DFT results

Lanthanum-vacancy-assisted migration of lanthanum-site iron in hexagonal La2O3 (#164) (path: the lowest for long-range travel within one plane, charge -3) was studied in PBEsol (remark: a rival form or path lies close; the supercell may bias an open shell's anisotropy; not checked against measurements), where its lowest principal value of the saddle's elastic dipole less the ground state's orientation average (positive if it expands the crystal) equals -3.6 eV, its middle principal value of the saddle's elastic dipole less the ground state's orientation average (positive if it expands the crystal) equals 1.8 eV and its highest principal value of the saddle's elastic dipole less the ground state's orientation average (positive if it expands the crystal) equals 10.6 eV.

Within PBEsol, diffusion of interstitial zinc in 4H-SiC (path: the lowest for long-range travel within one plane, charge 0) (remark: a rival form or path lies close; not checked against measurements) is found to have a lowest principal value of the saddle's elastic dipole less the ground state's orientation average (positive if it expands the crystal) of -8.4 eV, a middle principal value of the saddle's elastic dipole less the ground state's orientation average (positive if it expands the crystal) of -2.1 eV and a highest principal value of the saddle's elastic dipole less the ground state's orientation average (positive if it expands the crystal) of 4.4 eV.

Diffusion of interstitial hydrogen in wurtzite AlN (#186) (path: the lowest for long-range travel along one line, charge -1) was studied in HSE06 (remark: not checked against measurements), where its lowest principal value of the saddle's elastic dipole less the ground state's orientation average (positive if it expands the crystal) equals -10.5 eV, its middle principal value of the saddle's elastic dipole less the ground state's orientation average (positive if it expands the crystal) equals 6.9 eV and its highest principal value of the saddle's elastic dipole less the ground state's orientation average (positive if it expands the crystal) equals 6.9 eV.

Within DD-r2SCAN, diffusion of interstitial arsenic in wurtzite GaN (#186) (path: the lowest for long-range travel within one plane, charge +3) (remark: a rival form or path lies close; not checked against measurements) is found to have a lowest principal value of the saddle's elastic dipole less the ground state's orientation average (positive if it expands the crystal) of -16.2 eV, a middle principal value of the saddle's elastic dipole less the ground state's orientation average (positive if it expands the crystal) of 2.4 eV and a highest principal value of the saddle's elastic dipole less the ground state's orientation average (positive if it expands the crystal) of 15.5 eV.